Simulation summary

C7H8O2S [P21/c] by r2SCAN+rVV10 => hole effective mass along c 5.7 m_0, b-axis hole effective mass 10 m_0
CaAg6F8 [R-3, No. 148] by DFT (r2SCAN) => basal-plane hole effective mass 15 m_0, hole effective mass along c 36 m_0
C20H10CoN12 [P-1, No. 2] by r2SCAN+rVV10 => valence-band hole effective mass at an angle of 10° to a 5.3 m_0, hole mass m_h at 11° off the b-axis 8.9 m_0
Cs2Sb2B2O7 [P-3m1] by DFT (r2SCAN) => basal-plane hole effective mass 1.4 m_0
SrAg2S2 [I4_1/amd, No. 141] by DFT (r2SCAN) => basal-plane hole effective mass 0.70 m_0, hole effective mass along c 2.9 m_0
Cs2TeS3 [P21/c] by r2SCAN+rVV10 => valence-band hole effective mass at an angle of 3° to a 3.9 m_0, effective mass of holes at 3° to the ab-plane normal 9.7 m_0, b-axis hole effective mass 11 m_0
Tb3CrSe6 [Pnnm, No. 58] by DFT (r2SCAN) => b-axis hole effective mass 0.26 m_0, hole effective mass along c 0.61 m_0, hole effective mass along a 2.2 m_0
K5PPo [P4/mmm, No. 123] by r2SCAN+rVV10 => basal-plane hole effective mass 1.9 m_0, hole effective mass along c 42 m_0
MgCuAs [P4/nmm, No. 129] by DFT (r2SCAN) => basal-plane hole effective mass 0.18 m_0, hole effective mass along c 0.40 m_0
K2La4Cu4S9 [C2/m, No. 12] by DFT (r2SCAN) => b-axis hole effective mass 0.58 m_0, valence-band hole effective mass at an angle of 3° to a 1.4 m_0, effective mass of holes at 3° to the ab-plane normal 12 m_0
CuMgMn3O8 [C2/m, No. 12] by r2SCAN+U => effective mass of holes at 27° to the ab-plane normal 1.4 m_0, b-axis hole effective mass 3.2 m_0, m_h* at 6° from [10−1] 18 m_0
Na3Li3MgBr8 [R-3m] by r2SCAN+rVV10 => basal-plane hole effective mass 1.6 m_0, hole effective mass along c 6.8 m_0
SrCaMnS3 [Pnma, No. 62] by DFT (r2SCAN) => hole effective mass along c 3.2 m_0, hole effective mass along a 5.6 m_0, b-axis hole effective mass 12 m_0
molybdenum difluoride dioxide [Cmcm, No. 63] by r2SCAN+rVV10 => hole effective mass along a 1.1 m_0, b-axis hole effective mass 1.3 m_0
Ca2Rh3O8 [C2/m] by DFT (r2SCAN) => b-axis hole effective mass 2.6 m_0, valence-band hole effective mass at an angle of 9° to a 5.8 m_0, effective mass of holes at 9° to the ab-plane normal 6.1 m_0
Na2Ba6Nb2O9(PO4)2 [P-3m1, No. 164] by DFT (r2SCAN) => basal-plane hole effective mass 2.5 m_0
ordered Cs0.4Rb0.6H [C2/m, No. 12] by r2SCAN+rVV10 => hole eff. mass (17° from c) 0.89 m_0, effective hole mass along a direction tilted 17° from the normal to the b–c plane 1.4 m_0, b-axis hole effective mass 2.9 m_0
Na2LaNpO6 [P21/c] by DFT (r2SCAN) => effective hole mass along a direction tilted 4° from the normal to the b–c plane 3.2 m_0, hole eff. mass (4° from c) 4.7 m_0, b-axis hole effective mass 6.0 m_0
CuAl2(P2O7)2 [P2_1/c, No. 14] by DFT (r2SCAN) => b-axis hole effective mass 5.6 m_0, hole effective mass along a 7.3 m_0
Rb2Pb2S3 [C2/c] by r2SCAN+rVV10 => m_h* at 8° from [10−1] 1.1 m_0, m_h* at 19° from [101] 1.5 m_0, b-axis hole effective mass 1.7 m_0
RbCdP [P6_3/mmc, No. 194] by r2SCAN+rVV10 => basal-plane hole effective mass 0.28 m_0, hole effective mass along c 5.7 m_0
SrLaReN4 [P2_1/m, No. 11] by DFT (r2SCAN) => b-axis hole effective mass 7.0 m_0, hole eff. mass (12° from c) 7.2 m_0, effective hole mass along a direction tilted 12° from the normal to the b–c plane 9.8 m_0
C14H10BrNO2 [P-1, No. 2] by r2SCAN+rVV10 => hole mass m_h at 2° off the b-axis 2.9 m_0, effective hole mass along a direction tilted 3° from the normal to the b–c plane 5.0 m_0, effective mass of holes at 11° to the ab-plane normal 10 m_0
FrAuS [Cmcm, No. 63] by r2SCAN+rVV10 => hole effective mass along c 0.64 m_0, hole effective mass along a 0.96 m_0, b-axis hole effective mass 5.9 m_0
MgHF [Pmn2_1, No. 31] by DFT (r2SCAN) => hole effective mass along c 0.81 m_0, hole effective mass along a 1.5 m_0, b-axis hole effective mass 5.2 m_0
TlIn2TiI6 [P1] by r2SCAN+U+rVV10 => m_h* at 6° from [10−1] 2.1 m_0, effective hole mass at 7 degrees from the direction perpendicular to the a–c plane 3.2 m_0, m_h* at 7° from [101] 7.0 m_0
HfSnF6 [P2/c, No. 13] by r2SCAN+rVV10 => effective hole mass along a direction tilted 12° from the normal to the b–c plane 1.1 m_0, hole eff. mass (12° from c) 2.1 m_0, b-axis hole effective mass 2.9 m_0
Cs2TlBi [P2_1/m, No. 11] by r2SCAN+rVV10 => m_h* at 15° from [10−1] 0.88 m_0, b-axis hole effective mass 1.2 m_0, m_h* at 7° from [101] 2.0 m_0
C18H12N6 [P-1, No. 2] by r2SCAN+rVV10 => m_h* at 5° from [110] 8.9 m_0, m_h* at 19° from [011] 20 m_0, m_h* at 27° from [101] 38 m_0
TlAuI6 [P-1, No. 2] by r2SCAN+rVV10 => m_h* at 9° from [1−1−1] 0.60 m_0, m_h* at 22° from [110] 1.2 m_0, m_h* at 22° from [1−11] 3.3 m_0
CsAgH2I4 [I222, No. 23] by r2SCAN+rVV10 => hole effective mass along a 0.72 m_0, b-axis hole effective mass 1.7 m_0, hole effective mass along c 9.7 m_0
TlCrPa2O8 [Cmmm, No. 65] by DFT (r2SCAN) => hole effective mass along a 18 m_0, b-axis hole effective mass 19 m_0